Simulation summary

Compound	System	Method	Remark	¹⁷O quadrupolar coupling constant C_Q [MHz]
melt-quenched amorphous InGaZnO<sub>4</sub> (quench rate 270 K/ps)	O atom (bonded to 1 In and 2 Ga; 3.86 Å from the defect) at interstitial H (charge -1; as a hydroxyl; nearest metals Ga at 2.5 Å, In at 2.7 Å, Zn at 3.0 Å, In at 3.4 Å and In at 3.5 Å)	LAK on r2SCAN geometries	such values missed their lab check; a learned potential made the glass; it may ionize in a larger cell; metals trap two of the electrons, and in HSE06 such forms are almost never as stable as charge +1	4.57